Calculated properties

Compound, Case, Functional, Remark, Adsorption energy (negative if bound) [eV]
Mo(N(CH3)2)4 adsorbed on Mo(321) precovered with 3.0 N(CH3)2 per nm², 1.67 nm² cell, r2SCAN+rVV10//rev-vdW-DF2, the same calculation in rev-vdW-DF2 missed its lab check on clean surfaces, -2.50